Simulation summary

AM05 run on La6GaSn2 (P-62m) finished: mean density of states in a window of roughly ±0.2 eV centred on EF = 1.086 states/eV per atom
HSE06 run on tetratantalum hafnium pentacarbide (I4/m), (001) face, slab thickness = 4.5 Å finished: E_vac − EF = 3.08 eV